Task: estimate the DFT-PBEsol result for the A step (close-packed, with a square microfacet) on the (111) surface of Co (space group Fm-3m) (vicinal (335), 7.8 Å terraces, step height 1 ML, no reconstruction, Co site with CN = 7 for r_cut = 2.94 Å).
Answer: atomic shift from the bulk-truncated position perpendicular to the vicinal plane (positive toward the vacuum) -0.11 angstrom, average bond length change relative to bulk -1.9 %, centre of gravity of the occupied d states referenced to the Fermi energy -2.02 eV and on-site magnetic moment m 1.82 Bohr magnetons